| Compound | Space group | Case | Functional | Remark | Formation energy from the elements [eV atom⁻¹] |
|---|---|---|---|---|---|
| Sn2Ge3Si3 | No. 156 | - | DFT (LDA) | - | 0.10 |
| LaBiScAlO6 | R3 | - | DFT-PBE | doubtful: it includes the strain energy of another functional's geometry | -2.84 |
| SnSiO4 | No. 65 | - | DFT-r2SCAN | - | -2.27 |
| Y4Bi2NbSbO14 | No. 12 | - | SevenNet-l3i5+D3(BJ) (machine-learned potential) | - | -2.61 |
| TaSiC2 | No. 156 | - | PET-OMat-S (machine-learned potential) | - | 0.08 |
| Bi2As2SeTe5 | No. 10 | - | PBE+D3(BJ) | - | -0.10 |
| Sn2SeS3 | R-3m | - | PW91 | doubtful: it includes the strain energy of another functional's geometry | -0.38 |
| thallium indium aluminum bromide (TlInAl2Br8) | No. 2 | two-dimensional (2D) nanosheet, number of layers: 1 | PET-OMat-S (machine-learned potential) | doubtful: it includes the strain energy of another functional's geometry | -1.08 |
| In5NP3As | No. 44 | - | DFT (LDA) | doubtful: it includes the strain energy of another functional's geometry | -0.12 |
| ZrHf2TaNbN5 | No. 44 | - | PET-MAD-S 1.6 (machine-learned potential) | - | -1.60 |
| rubidium gold antimonide (Rb3Au3Sb2) | No. 166 | - | DFT-PBE | - | -0.48 |
| tungsten iridium oxide (WIrO4) | No. 113 | - | DFT-PBE | - | -1.35 |